## cesium yttrium cadmium bromide (CsYCdBr$_{6}$) (P312)
DFT-HSE06 results
calculated maximum gap around the Fermi energy: 4.632 eV
calculated energy of the lowest unoccupied state relative to the highest occupied state: 4.632 eV

## cesium zinc arsenide (Cs$_{4}$ZnAs$_{2}$) (R$\bar{3}$m), neutral Cs vacancy ($\mathrm{V_{Cs}}$) (4-fold site), 28-atom host supercell
DFT-PBEsol results
calculated maximum gap around the Fermi energy: 0.786 eV
calculated energy of the lowest unoccupied state relative to the highest occupied state: 0.000 eV